Computed values

InGaZnO4 (amorphous, quench rate = 3 K/ps), H atom (neighbours Zn at 1.82 Å (which has 4 O); nearest O at 2.52 and 2.54 Å) with the most spin in its sphere at interstitial H (charge 0; as H on metal; nearest metals Zn at 1.8 Å, Ga at 2.7 Å, Zn at 2.8 Å, Ga at 3.1 Å and Ga at 3.2 Å) / LAK on r2SCAN geometries (remark: a learned potential made the glass; this form is never the stable one in HSE06) / A_iso(¹H): 1157 MHz / A_min(¹H) (hyperfine principal value of smallest magnitude): 1156 MHz / second-strongest principal hyperfine coupling to the hydrogen-1 nucleus: 1158 MHz / ¹H hyperfine interaction along the principal axis of strongest coupling: 1159 MHz